Calculated properties

Compound & Space group & Case & Theory & Remark & Result \\
\hline
4H-SiC & P63mc & Mg on Si's site next to vanadium (V, which isn't a vacancy) on Si's site, 4H polytype, charge +1, spin 1, on the hexagonal site of Si and the quasi-cubic site of Si, about Cs symmetry, nucleus: Si with 4 C at 1.86 to 1.89 Å, 1.86 Å from the atom with the most spin, mean of 2 alike & PBEsol on HSE06 geometries & - & spin density integrated over the atom's Voronoi cell 0.011 electrons \\
reaction Ru(C6H6)(chd)* → Ru(cyclo[CH2CHCHCHCHCH])(C6H6)* + H* on Ru(10-15) precovered with 5.9 NH per nm² & - & 1.69 nm² cell, chd: 1,3-cyclohexadiene & harmonic transition-state theory on RPBE//rev-vdW-DF2 & the layer rearranges into a higher form than its reference, and a lower one may exist; the barrier may be far too high, as the path may not begin at the reactant's lowest pose; the search may have missed a lower arrangement of the layer; DFT didn't follow the whole path; may be too fast, as any rise to the separated fragments isn't counted; the reactant is unbound in this method, so this means little & log10 k$_{f}$(200 °C) in s⁻¹ -1.1; log10 k$_{f}$(300 °C) in s⁻¹ 1.3; log10 k$_{f}$(400 °C) in s⁻¹ 2.9 \\
H-terminated Ge(100)-(2×1) (one H per dimer atom) & - & Cl atom (bonded to Ge of the surface) of the adsorbed product of the step Ge-H* + BCl3 → Ge-Cl* + BHCl2, coverage = 0.78/nm2 & r²SCAN ΔSCF on r²SCAN+rVV10 geometries & not checked against measurements; the product may have lower forms & Cl 2p3/2 core-level shift (CLS) from the line of Cl bound to B in gas-phase BCl$_{3}$ -3.78 eV; initial-state term of ΔE$_{B}$(Cl 2p3/2) relative to Cl attached to B in BCl$_{3}$ gas -1.27 eV; final-state term of ΔBE(Cl 2p3/2) vs. gas-phase BCl$_{3}$ (reference Cl bonded to B) -2.51 eV \\
a-InGaZnO (In:Ga:Zn = 5:1:6) & - & In atom (with a share of the trapped electrons; neighbours O at 2.10, 2.29 and 2.31 Å; nearest metal In at 3.26 Å; 1.68 Å from the defect) at an O vacancy with one H 3.2 Å away (charge -1; as H on metal; the missing O was bonded to 1 In, 1 Ga and 1 Zn; the metals nearest to the vacant site are In at 1.7 Å, In at 2.0 Å, In at 2.3 Å, Zn at 2.3 Å and Zn at 3.7 Å) & HSE06 ΔSCF on r²SCAN geometries & not checked against measurements; a learned potential made the glass; the structure isn't a minimum in HSE06; metals trap two of the electrons, and in HSE06 such forms are almost never as stable as charge +1; without the cell's charged background, about 0.2 eV higher per unit of positive charge & In 3d core-level shift (CLS) from the mean In binding energy in the pristine film -0.33 eV \\